Calculated properties

With r²SCAN, we obtain for Fe migration by the vacancy mechanism in ZrB2 [P6/mmm] (on Zr's site, paired with a vacancy of Zr) a Bader charge of Fe (at the transition state) of 0.54 e, a magnetic moment of Fe (at the transition state) of 2.82 μB, a relaxation volume (at the transition state) of -2.1 Å³, a shortest Fe-B distance (at the transition state) of 2.29 Å and a shortest Fe-Zr distance (at the transition state) of 2.61 Å.